Computed values

Formula & System & Theory & Computed smallest direct gap [eV] \\
\hline
orthorhombic SiS2 & -1.5% uniaxial strain along [010] & r2SCAN+D4 & 3.490 \\